r²SCAN run on PbSrCrSnO6 (space group F-43m) finished: formation energy = -2.09 eV/atom
r²SCAN run on Pb2SnZnTe4 (space group P4/mmm), at 8 GPa finished: change in volume = -12.98 %
PBEsol run on monoclinic Ni2Pd8Ga (space group C2/m), in the ferromagnetic phase finished: formation energy = -0.15 eV/atom
HSE06 run on tetragonal La3Pd2 (space group I4/mmm) (remark: doubtful: it relaxed to a cell whose proportions differ from the given one's by over 8%) finished: lowest optical phonon at the zone centre (negative if imaginary) = 36.61 cm⁻¹